DFT results

C6H5O3PSn (tin(II) phenylphosphonate) (space group Cc), free carriers (electrons)
functional: r2SCAN + SOC
thermoelectric power at 900 K and a carrier density of 1e+18 cm⁻³: -771 uV/K
thermoelectric power at 900 K and a carrier density of 1e+19 cm⁻³: -572 uV/K
thermoelectric power at 900 K and a carrier density of 1e+20 cm⁻³: -374 uV/K
thermoelectric power at 900 K and a carrier density of 1e+21 cm⁻³: -172 uV/K